[LDA on r²SCAN+rVV10 geometries] a free-standing (110) film of 6 cation layers cut from tetragonal (P42/nmc) Hf0.5Zr0.5O2, indexed on a 3.6 × 3.6 × 5.2 Å cell, Hf and Zr in alternate planes, with 2 H2O taken up on each face per 26 Å² cell (remark: not checked against measurements): E_rel of the parent crystal (reference: bulk monoclinic P21/c) = 84.7 meV per cation
[LDA on r²SCAN+rVV10 geometries] t-ZrO2 (110) slab in vacuum (P42/nmc, 6 cation layers), planes indexed using lattice constants 3.6, 3.6, 5.2 Å, after adsorption of 2 HCl on each face of the 26 Å² cell (remark: not checked against measurements): E_rel of the parent crystal (reference: bulk monoclinic P21/c) = 54.7 meV per cation